formula  system  theory  mass-weighted displacement ΔQ between the charge states (-1/-2) [amu^½ Å]  largest displacement of an atom between the charge states (-1/-2) [Å]
sinoite (Si2N2O)  zinc atom occupying a silicon lattice site (Zn_Si), overall spin moment 1 μB when the defect charge is -1, 0 μB when it is -2  HISS  1.54  0.13